Relaxed structures from a DFT study of Ni on Si's site at the Si core of the 90° Shockley partial in SiC (F-43m)

They can include metastable forms and reference structures, such as a clean host or a free molecule. Learned potentials proposed many of the starting structures, and made any amorphous part.

The defect in the dipole's cell (C288NiSi287, charge +1, net moment 1 μB), relaxed in r2SCAN:
576
Lattice="15.0888 -15.1411 0.0158 16.9147 15.1411 -0.0209 0 0 12.3218" pbc="T T T"
Si 17.464 -12.283 0.013
C 12.055 -10.415 0.011
C 17.399 -10.398 0.01
Si 13.837 -9.779 0.01
C 8.443 -7.882 0.017
C 13.824 -7.883 0.007
C 19.139 -7.871 0.006
Si 15.608 -7.255 0.006
Si 20.908 -7.256 0.004
Si 10.24 -7.242 0.006
C 15.644 -5.364 0.004
C 20.929 -5.383 0.007
Si 22.701 -4.787 0.022
Si 6.614 -4.685 0.01
Si 17.432 -4.735 0.003
C 22.753 -2.901 0.023
C 27.848 -2.917 0.007
C 6.557 -2.776 0.006
C 12.183 -2.821 0.001
Si 2.884 -2.196 0.01
Si 14.024 -2.202 0.001
C 2.633 -0.308 0.03
C 14.261 -0.314 0.003
Si 0.819 0.323 0.003
Si 6.127 0.387 0.022
C 16.265 2.21 -0.004
C 27.27 2.157 0.005
Si 18.074 2.843 -0.007
Si 29.046 2.829 -0.006
C 18.15 4.734 -0.001
C 23.548 4.682 0.028
C 12.85 4.751 0.002
Si 25.351 5.329 0.004
Si 14.622 5.372 0
Si 19.949 5.355 0.004
C 9.342 7.237 -0.002
C 14.632 7.25 0.004
C 19.969 7.256 0.002
Si 11.105 7.851 0.019
Si 16.4 7.886 -0.001
Si 21.76 7.891 0.006
C 11.083 9.713 0.046
C 16.366 9.774 -0.005
C 21.742 9.8 -0.004
Si 12.829 10.355 0.005
Si 18.131 10.409 -0.008
C 18.039 12.299 -0.015
Si 14.474 12.907 -0.018
Si 10.857 0.493 0.058
Si 23.543 2.755 0.064
Si 24.524 -2.324 0.17
C 25.057 -0.5 0.605
C 26.592 -0.494 1.315
Ni 8.755 0.394 1.261
C 13.057 -12.936 1.546
C 14.741 -10.406 1.549
C 20.038 -10.372 1.537
Si 16.507 -9.771 1.548
C 11.13 -7.887 1.548
C 16.492 -7.885 1.546
C 21.78 -7.888 1.54
Si 12.93 -7.255 1.548
Si 18.262 -7.251 1.545
C 12.964 -5.352 1.547
C 18.292 -5.37 1.543
C 7.55 -5.298 1.549
Si 20.068 -4.754 1.545
Si 9.362 -4.665 1.518
Si 14.771 -4.732 1.545
C 20.148 -2.87 1.538
C 14.873 -2.838 1.544
C 9.402 -2.725 1.474
Si 11.305 -2.165 1.525
Si 16.692 -2.207 1.536
C 22.169 -0.382 1.487
C 16.922 -0.32 1.522
Si 13.444 0.342 1.539
Si 18.754 0.31 1.495
Si 30.179 0.312 1.511
C 3.274 2.229 1.536
C 13.62 2.222 1.536
C 18.953 2.198 1.526
C 8.463 2.308 1.507
Si 20.791 2.804 1.532
Si 4.995 2.904 1.516
Si 10.19 2.923 1.541
Si 15.413 2.851 1.536
C 15.487 4.735 1.54
C 20.844 4.709 1.541
C 26.244 4.666 1.539
C 10.218 4.781 1.539
Si 6.703 5.396 1.513
Si 11.986 5.377 1.546
Si 17.271 5.368 1.539
C 17.29 7.259 1.539
C 22.667 7.252 1.549
Si 13.748 7.872 1.546
Si 19.072 7.891 1.539
C 13.716 9.748 1.548
C 19.046 9.789 1.535
Si 15.465 10.395 1.535
Si 20.826 10.431 1.535
C 15.376 12.281 1.523
Si 17.115 12.93 1.522
C 16.898 14.821 1.517
Si 14.818 -12.295 1.55
Si 11.131 -9.806 1.552
Si 23.548 -7.294 1.55
Si 7.544 -7.235 1.559
C 23.544 -5.447 1.558
Si 25.293 -4.838 1.624
C 3.838 -2.81 1.554
Si 21.924 -2.273 1.552
Si 26.967 -2.33 1.554
Si 5.624 -2.149 1.566
C 5.373 -0.258 1.6
C 11.619 -0.284 1.554
Si 3.492 0.347 1.555
Si 26.27 2.726 1.551
Si 22.653 5.327 1.567
C 11.988 7.239 1.556
C 25.265 -2.995 1.714
C 24.383 2.107 1.655
Si 23.919 0.231 1.868
Si 8.564 -2.109 3.05
C 29.284 -0.336 3.01
Si 21.337 0.268 3.016
Si 27.404 0.264 2.962
Si 7.593 2.944 3.039
C 15.722 -12.926 3.089
Si 17.469 -12.284 3.092
C 12.052 -10.423 3.089
C 17.399 -10.402 3.088
Si 13.835 -9.783 3.088
Si 19.151 -9.76 3.083
C 8.442 -7.885 3.096
C 13.824 -7.887 3.086
C 19.134 -7.89 3.084
Si 15.608 -7.257 3.085
Si 20.897 -7.274 3.081
Si 10.236 -7.235 3.085
C 15.645 -5.366 3.082
C 20.905 -5.418 3.084
C 10.255 -5.303 3.075
Si 22.671 -4.846 3.091
Si 6.65 -4.65 3.096
Si 12.078 -4.705 3.085
Si 17.431 -4.736 3.082
C 22.676 -3.02 3.088
C 27.851 -2.903 3.101
C 12.153 -2.801 3.087
C 17.532 -2.848 3.077
C 6.643 -2.682 3.096
Si 2.876 -2.2 3.087
Si 14.012 -2.196 3.083
Si 19.324 -2.225 3.075
C 2.644 -0.307 3.083
C 9.039 -0.262 3.077
C 14.247 -0.309 3.087
C 19.539 -0.336 3.052
Si 0.831 0.324 3.069
Si 16.081 0.325 3.071
Si 10.804 0.392 3.091
C 16.271 2.211 3.071
C 21.654 2.156 3.094
C 27.245 2.163 3.064
C 5.841 2.336 3.078
C 11.014 2.255 3.079
Si 18.079 2.84 3.069
Si 29.035 2.818 3.06
Si 12.787 2.865 3.083
C 12.845 4.739 3.085
C 18.154 4.734 3.076
C 23.545 4.68 3.128
C 7.583 4.798 3.053
Si 25.352 5.325 3.086
Si 9.345 5.399 3.075
Si 14.618 5.367 3.082
Si 19.954 5.356 3.081
C 14.63 7.246 3.084
C 9.34 7.25 3.082
C 19.976 7.263 3.079
Si 11.109 7.848 3.101
Si 16.398 7.884 3.08
Si 21.77 7.9 3.085
C 11.093 9.699 3.128
C 16.364 9.771 3.076
C 21.763 9.826 3.076
Si 12.829 10.359 3.093
Si 18.128 10.407 3.073
C 18.034 12.297 3.063
Si 14.469 12.917 3.055
Si 6.007 0.5 3.186
Si 23.532 2.756 3.184
Si 24.357 -2.348 3.266
C 23.843 -0.514 3.731
C 22.301 -0.502 4.402
Si 8.15 0.538 4.406
C 26.736 -0.38 4.547
C 13.042 -12.939 4.621
Si 14.811 -12.3 4.627
C 14.737 -10.41 4.628
C 20.034 -10.367 4.632
Si 11.15 -9.784 4.63
Si 16.504 -9.774 4.628
C 11.141 -7.875 4.623
C 16.489 -7.888 4.626
C 21.779 -7.879 4.623
Si 18.259 -7.254 4.623
Si 23.548 -7.281 4.638
Si 7.543 -7.239 4.638
Si 12.935 -7.25 4.624
C 12.97 -5.351 4.619
C 18.287 -5.376 4.623
C 23.546 -5.428 4.644
C 7.549 -5.306 4.635
Si 20.061 -4.767 4.622
Si 9.362 -4.671 4.628
Si 14.774 -4.73 4.621
C 20.134 -2.893 4.619
C 3.814 -2.831 4.625
C 14.878 -2.839 4.616
C 9.395 -2.735 4.633
Si 21.906 -2.329 4.61
Si 26.962 -2.272 4.631
Si 5.584 -2.163 4.631
Si 11.288 -2.151 4.646
Si 16.693 -2.205 4.615
C 16.919 -0.319 4.608
Si 3.432 0.343 4.637
Si 13.422 0.345 4.637
Si 18.731 0.315 4.596
Si 30.157 0.309 4.569
C 3.262 2.23 4.622
C 13.633 2.223 4.619
C 18.941 2.204 4.613
C 8.437 2.34 4.594
Si 15.42 2.849 4.615
Si 20.771 2.818 4.618
Si 26.34 2.805 4.637
Si 4.984 2.909 4.631
Si 10.2 2.923 4.614
C 15.491 4.736 4.62
C 20.836 4.718 4.625
C 26.28 4.71 4.621
C 10.215 4.779 4.615
Si 22.646 5.337 4.648
Si 6.699 5.405 4.602
Si 11.986 5.379 4.628
Si 17.274 5.366 4.618
C 11.988 7.24 4.638
C 17.29 7.256 4.619
C 22.663 7.256 4.63
Si 13.75 7.871 4.627
Si 19.07 7.885 4.619
C 13.719 9.744 4.627
C 19.04 9.781 4.613
Si 15.466 10.398 4.615
Si 20.817 10.417 4.615
C 15.375 12.287 4.601
Si 17.116 12.931 4.601
C 16.898 14.824 4.581
Si 25.303 -4.825 4.683
C 25.28 -2.974 4.739
C 5.21 -0.286 4.673
C 11.561 -0.263 4.673
C 24.557 2.141 4.74
Si 24.989 0.258 4.953
C 7.793 -0.292 6.039
Si 21.508 0.259 6.045
Si 8.317 -2.151 6.115
C 19.623 -0.338 6.098
C 29.367 -0.339 6.126
Si 16.085 0.324 6.145
Si 27.57 0.263 6.081
C 21.686 2.157 6.136
Si 7.58 2.956 6.132
C 7.576 4.802 6.14
C 18.037 12.3 6.146
Si 14.475 12.908 6.143
C 15.713 -12.927 6.169
Si 17.458 -12.283 6.174
C 12.056 -10.416 6.171
C 17.396 -10.397 6.169
Si 13.838 -9.779 6.17
Si 19.147 -9.741 6.165
C 8.443 -7.884 6.178
C 13.824 -7.883 6.167
C 19.138 -7.869 6.163
Si 15.609 -7.254 6.166
Si 20.906 -7.25 6.163
Si 10.242 -7.246 6.165
C 15.644 -5.363 6.164
C 20.928 -5.379 6.166
C 10.272 -5.331 6.152
Si 22.701 -4.784 6.182
Si 6.6 -4.704 6.175
Si 12.09 -4.717 6.159
Si 17.432 -4.734 6.162
C 22.753 -2.9 6.183
C 27.849 -2.915 6.167
C 6.525 -2.81 6.171
C 12.19 -2.822 6.153
C 17.534 -2.844 6.157
Si 2.88 -2.199 6.173
Si 14.03 -2.198 6.157
Si 19.334 -2.221 6.15
C 2.635 -0.309 6.185
C 14.284 -0.313 6.151
Si 0.818 0.323 6.16
Si 6.035 0.368 6.207
C 16.274 2.211 6.155
C 27.27 2.157 6.166
C 5.872 2.259 6.158
C 11.072 2.353 6.157
Si 18.077 2.843 6.153
Si 23.543 2.754 6.225
Si 29.046 2.829 6.154
Si 12.827 2.905 6.16
C 18.151 4.733 6.16
C 23.548 4.681 6.189
C 12.867 4.768 6.166
Si 25.351 5.328 6.165
Si 9.343 5.398 6.153
Si 14.631 5.381 6.162
Si 19.949 5.353 6.164
C 9.341 7.248 6.16
C 14.638 7.257 6.166
C 19.966 7.252 6.163
Si 11.106 7.857 6.181
Si 16.402 7.889 6.16
Si 21.755 7.884 6.168
C 11.084 9.718 6.208
C 16.366 9.776 6.156
C 21.732 9.787 6.158
Si 12.83 10.358 6.166
Si 18.13 10.409 6.154
Si 24.524 -2.323 6.33
Si 10.915 0.509 6.277
C 25.057 -0.499 6.766
Si 8.812 0.518 7.343
C 26.593 -0.493 7.476
C 9.413 -2.741 7.614
C 22.167 -0.382 7.648
C 8.45 2.327 7.639
C 13.057 -12.935 7.708
Si 14.817 -12.295 7.712
C 14.741 -10.406 7.71
C 20.029 -10.362 7.695
Si 11.132 -9.807 7.713
Si 16.507 -9.771 7.71
C 11.131 -7.889 7.708
C 16.492 -7.884 7.707
C 21.775 -7.875 7.702
Si 12.93 -7.256 7.708
Si 23.546 -7.287 7.713
Si 7.545 -7.236 7.72
Si 18.262 -7.25 7.706
C 12.966 -5.353 7.705
C 18.292 -5.368 7.704
C 23.543 -5.442 7.72
C 7.552 -5.301 7.709
Si 20.067 -4.753 7.707
Si 9.369 -4.671 7.671
Si 14.772 -4.73 7.704
C 20.147 -2.869 7.699
C 3.827 -2.817 7.718
C 14.876 -2.836 7.703
Si 21.923 -2.272 7.713
Si 26.968 -2.328 7.715
Si 11.336 -2.156 7.679
Si 16.694 -2.204 7.697
Si 5.607 -2.149 7.733
C 11.751 -0.299 7.729
C 16.926 -0.318 7.682
Si 3.475 0.345 7.73
Si 13.497 0.332 7.706
Si 18.755 0.311 7.656
Si 30.181 0.312 7.672
C 3.258 2.229 7.696
C 13.646 2.221 7.699
C 18.955 2.199 7.687
Si 26.27 2.725 7.713
Si 20.792 2.804 7.693
Si 4.974 2.913 7.685
Si 15.425 2.852 7.698
Si 10.201 2.957 7.687
C 15.494 4.738 7.702
C 20.844 4.709 7.703
C 26.244 4.665 7.7
C 10.22 4.801 7.701
Si 22.653 5.326 7.728
Si 6.692 5.415 7.676
Si 11.99 5.387 7.704
Si 17.275 5.369 7.7
C 11.99 7.247 7.717
C 17.291 7.26 7.701
C 22.667 7.251 7.71
Si 13.75 7.876 7.707
Si 19.072 7.89 7.701
C 13.717 9.752 7.709
C 19.043 9.786 7.697
Si 15.466 10.397 7.697
Si 20.822 10.427 7.697
C 15.377 12.282 7.685
Si 17.116 12.93 7.685
C 16.902 14.822 7.679
Si 25.293 -4.835 7.786
C 5.314 -0.261 7.779
C 24.383 2.107 7.817
C 25.265 -2.993 7.876
Si 23.918 0.232 8.029
C 9.117 -0.283 9.027
Si 27.405 0.265 9.123
Si 13.835 -9.783 9.249
Si 19.15 -9.757 9.247
C 13.824 -7.887 9.247
C 19.133 -7.887 9.246
Si 15.608 -7.256 9.247
Si 20.896 -7.272 9.246
Si 10.238 -7.236 9.245
C 15.645 -5.365 9.244
C 20.904 -5.416 9.248
C 10.259 -5.307 9.232
Si 12.082 -4.709 9.244
Si 17.431 -4.735 9.244
C 22.676 -3.019 9.25
C 12.166 -2.807 9.248
C 17.531 -2.847 9.239
Si 14.023 -2.194 9.245
Si 19.323 -2.224 9.237
Si 8.606 -2.109 9.183
C 19.539 -0.335 9.216
C 29.285 -0.336 9.171
Si 0.831 0.324 9.237
Si 16.098 0.325 9.242
Si 21.336 0.268 9.178
Si 10.871 0.351 9.227
C 11.016 2.239 9.216
C 16.278 2.212 9.237
C 27.246 2.163 9.225
C 5.818 2.359 9.229
Si 18.083 2.841 9.233
Si 29.035 2.818 9.222
Si 12.789 2.86 9.23
Si 7.569 2.964 9.177
C 12.846 4.737 9.242
C 18.156 4.735 9.238
C 7.577 4.811 9.206
Si 25.352 5.325 9.248
Si 9.341 5.407 9.234
Si 14.619 5.366 9.24
Si 19.956 5.357 9.242
C 14.63 7.246 9.245
C 9.339 7.256 9.244
C 19.977 7.264 9.24
Si 16.398 7.884 9.241
Si 21.772 7.903 9.246
C 16.363 9.771 9.237
C 21.766 9.829 9.236
Si 18.128 10.407 9.235
C 18.033 12.297 9.227
Si 14.469 12.917 9.217
C 15.719 -12.926 9.253
Si 17.466 -12.285 9.258
C 12.052 -10.422 9.251
C 17.397 -10.402 9.251
C 8.443 -7.885 9.258
Si 22.67 -4.844 9.254
Si 6.656 -4.64 9.253
C 27.852 -2.902 9.262
C 6.655 -2.667 9.251
Si 2.874 -2.198 9.253
C 2.637 -0.306 9.259
C 14.283 -0.309 9.264
C 21.655 2.156 9.256
Si 23.532 2.756 9.346
C 23.545 4.681 9.289
Si 11.109 7.851 9.262
C 11.093 9.701 9.29
Si 12.829 10.36 9.255
Si 24.357 -2.347 9.428
Si 6.016 0.509 9.356
C 23.842 -0.513 9.892
Si 8.124 0.521 10.339
C 22.301 -0.502 10.564
C 26.736 -0.381 10.708
Si 30.157 0.309 10.732
C 8.43 2.326 10.693
Si 10.178 2.909 10.741
C 16.895 14.824 10.747
C 13.042 -12.939 10.784
Si 14.811 -12.3 10.791
C 14.737 -10.41 10.791
C 20.033 -10.363 10.796
Si 11.15 -9.783 10.792
Si 16.505 -9.774 10.79
C 11.14 -7.873 10.786
C 16.489 -7.887 10.788
C 21.781 -7.884 10.788
Si 18.259 -7.255 10.786
Si 23.549 -7.283 10.801
Si 7.545 -7.234 10.798
Si 12.935 -7.25 10.786
C 12.97 -5.351 10.783
C 18.287 -5.376 10.785
C 23.546 -5.429 10.806
C 7.554 -5.299 10.793
Si 20.061 -4.767 10.785
Si 25.302 -4.825 10.844
Si 9.369 -4.671 10.783
Si 14.774 -4.731 10.784
C 20.134 -2.893 10.781
C 3.825 -2.825 10.785
C 14.879 -2.84 10.783
C 9.418 -2.743 10.776
Si 21.906 -2.329 10.772
Si 26.962 -2.272 10.792
Si 11.297 -2.169 10.8
Si 16.694 -2.206 10.781
Si 5.596 -2.137 10.789
C 11.555 -0.277 10.835
C 16.924 -0.319 10.781
Si 3.447 0.34 10.814
Si 13.434 0.344 10.799
Si 18.734 0.315 10.763
C 3.263 2.23 10.787
C 13.623 2.221 10.779
C 18.942 2.204 10.777
Si 15.417 2.849 10.775
Si 20.772 2.819 10.781
Si 26.34 2.806 10.798
Si 4.983 2.914 10.784
C 15.488 4.734 10.78
C 20.837 4.72 10.787
C 26.28 4.711 10.783
C 10.213 4.768 10.767
Si 22.646 5.34 10.81
Si 6.702 5.396 10.763
Si 11.98 5.372 10.782
Si 17.273 5.366 10.779
C 11.987 7.235 10.798
C 17.29 7.256 10.78
C 22.665 7.26 10.791
Si 13.748 7.868 10.786
Si 19.072 7.888 10.78
C 13.718 9.741 10.788
C 19.043 9.783 10.774
Si 15.465 10.396 10.776
Si 20.822 10.425 10.774
C 15.374 12.286 10.763
Si 17.115 12.931 10.763
C 25.279 -2.974 10.9
C 5.214 -0.272 10.855
C 24.557 2.141 10.902
Si 24.989 0.258 11.114
C 7.958 -0.254 12.029
Si 21.51 0.259 12.208
Si 27.569 0.263 12.242
C 15.717 -12.927 12.333
Si 19.15 -9.743 12.328
C 10.269 -5.325 12.317
Si 12.088 -4.718 12.324
C 17.535 -2.845 12.321
Si 19.335 -2.222 12.313
Si 8.37 -2.125 12.254
C 19.626 -0.339 12.262
C 29.365 -0.34 12.287
Si 16.078 0.323 12.313
C 21.687 2.157 12.297
C 5.886 2.261 12.309
C 11.023 2.314 12.306
Si 7.608 2.9 12.274
Si 12.802 2.887 12.314
C 7.589 4.771 12.301
Si 9.347 5.382 12.312
